DFT results

crystal & symmetry & case & theory & remark & result \\
\hline
hexagonal Ni$_2$Ge & No. 194 & at 10 GPa & SCAN & doubtful: the average over energy may be far from the value at the Fermi level itself, and can even change the other way & density of states within about 0.2 eV of the Fermi level 0.569 states/eV per atom \\
NbSe$_2$ & - & 2D sheet, biaxial in-plane strain ε = +2.4% & r²SCAN & - & density of states within about 0.2 eV of the Fermi level 0.974 states/eV per atom; energy relative to the unstrained cell 14.40 meV/atom; mean in-plane stress, positive in tension 2.814 N/m \\
MoRu & P-6m2 & at 7.5 GPa & rSCAN & - & density of states within about 0.2 eV of the Fermi level 0.819 states/eV per atom; mean Fermi velocity 5.436 10⁵ m/s \\
orthorhombic AuCuSn$_2$ & No. 58 & uniaxially strained by +2% along [010], zero transverse strain & RPBE & - & density of states within about 0.2 eV of the Fermi level 0.329 states/eV per atom \\
cubic InC & No. 225 & - & rSCAN & - & density of states within about 0.2 eV of the Fermi level 0.505 states/eV per atom; mean Fermi velocity 7.992 10⁵ m/s \\
L12 Ni3Fe & Pm-3m & +1% uniaxial strain along [001], other dimensions held & LDA & doubtful & density of states within about 0.2 eV of the Fermi level 0.829 states/eV per atom \\
tetragonal Na$_2$AgBiSb$_2$ & No. 115 & - & RPBE & doubtful & density of states within about 0.2 eV of the Fermi level 0.077 states/eV per atom \\
tetragonal Ti$_2$Ta$_2$NbNi$_5$ & No. 123 & - & GGA-PBE & - & density of states within about 0.2 eV of the Fermi level 1.034 states/eV per atom \\
monoclinic ordered W$_{1.5}$Mo$_{0.5}$IrCu & No. 6 & - & r²SCAN & - & density of states within about 0.2 eV of the Fermi level 0.667 states/eV per atom \\
tetragonal YPdGaO$_4$ & No. 107 & - & PW91 & doubtful & density of states within about 0.2 eV of the Fermi level 0.141 states/eV per atom \\
rocksalt ScN & No. 225 & under biaxial strain of +1.6% in the (001) plane & GGA-PBEsol & - & density of states within about 0.2 eV of the Fermi level 0.029 states/eV per atom; energy relative to the unstrained cell 7.765 meV/atom; mean in-plane stress, positive in tension 6.931 GPa \\
trigonal CuCdO$_2$ & No. 156 & in the unit cell of CuZnO$_2$ & LDA & - & density of states within about 0.2 eV of the Fermi level 0.750 states/eV per atom; mean Fermi velocity 1.777 10⁵ m/s \\
monoclinic ordered In$_{0.25}$Ga$_{0.75}$As$_{0.5}$Sb$_{0.5}$ & No. 6 & - & GGA-PBE & doubtful & density of states within about 0.2 eV of the Fermi level 0.069 states/eV per atom \\
rhombohedral InNbS$_4$ & No. 166 & - & optB88-vdW & - & density of states within about 0.2 eV of the Fermi level 0.449 states/eV per atom \\
orthorhombic ordered Zr$_{0.5}$Ti$_{0.5}$Sn & No. 31 & under biaxial strain of -1.5% in the (010) plane & r²SCAN & doubtful & density of states within about 0.2 eV of the Fermi level 0.365 states/eV per atom \\
monoclinic PtNi$_3$GeSi$_3$ & No. 6 & at 9 GPa & WC & - & density of states within about 0.2 eV of the Fermi level 0.282 states/eV per atom \\
orthorhombic NbCd & No. 51 & under biaxial strain of +0.5% in the (001) plane & optB88-vdW & - & density of states within about 0.2 eV of the Fermi level 0.834 states/eV per atom; mean Fermi velocity 3.646 10⁵ m/s \\
L12 PdAu$_3$ & No. 221 & - & GGA-PBEsol & - & density of states within about 0.2 eV of the Fermi level 0.349 states/eV per atom \\
NaCl-type PaC & - & - & LDA & - & density of states within about 0.2 eV of the Fermi level 0.816 states/eV per atom; mean Fermi velocity 4.833 10⁵ m/s \\
hexagonal Ti$_6$BSi$_2$ & No. 189 & under biaxial strain of +2% in the (0001) plane & r²SCAN & - & density of states within about 0.2 eV of the Fermi level 0.565 states/eV per atom \\
InSbSeTe2 & Imm2 & - & GGA-PBE & - & density of states within about 0.2 eV of the Fermi level 0.470 states/eV per atom \\
rhombohedral Mg$_2$Sn$_2$As$_3$ & No. 160 & under biaxial strain of -3% in the (10$\bar{1}$0) plane & r²SCAN & - & density of states within about 0.2 eV of the Fermi level 0.267 states/eV per atom \\
TiNbVN3 & Imm2 & - & LDA & - & density of states within about 0.2 eV of the Fermi level 0.590 states/eV per atom; largest spin moment on one atom 0.000 μB \\
CsCl-type RhMg & Pm-3m & - & SCAN & doubtful & density of states within about 0.2 eV of the Fermi level 0.499 states/eV per atom \\
Cr3MnSi4 & R3 & -0.8% biaxial strain in the (0001) plane & LAK & - & density of states within about 0.2 eV of the Fermi level 0.512 states/eV per atom; spin polarisation near the Fermi level 25.12 % \\
tetragonal Ti$_3$C$_2$F & No. 115 & +1.12% shear, axes [100] and [001] & r²SCAN & - & density of states within about 0.2 eV of the Fermi level 0.747 states/eV per atom; energy relative to the unstrained cell 0.248 meV/atom; shear stress 0.614 GPa \\
monoclinic AgCuAl$_2$ & No. 8 & - & r²SCAN & - & density of states within about 0.2 eV of the Fermi level 0.304 states/eV per atom; mean Fermi velocity 10.36 10⁵ m/s \\
B2 AgMg & - & - & r2SCAN+D3(BJ) & - & density of states within about 0.2 eV of the Fermi level 0.260 states/eV per atom; mean Fermi velocity 13.83 10⁵ m/s \\
orthorhombic ordered TiSi$_{0.5}$Ge$_{0.5}$ & No. 47 & under biaxial strain of +1.2% in the (100) plane & GGA-PBE & - & density of states within about 0.2 eV of the Fermi level 0.633 states/eV per atom; energy relative to the unstrained cell 2.590 meV/atom; mean in-plane stress, positive in tension 2.103 GPa \\
cubic CuSn & No. 221 & - & RPBE & - & density of states within about 0.2 eV of the Fermi level 0.410 states/eV per atom; mean Fermi velocity 11.87 10⁵ m/s \\
tetragonal Pd$_5$InAs & No. 123 & under biaxial strain of +1.5% in the (001) plane & LDA & - & density of states within about 0.2 eV of the Fermi level 0.168 states/eV per atom \\
tetragonal Hf$_2$PdH$_2$ & No. 139 & - & LDA & - & density of states within about 0.2 eV of the Fermi level 0.683 states/eV per atom \\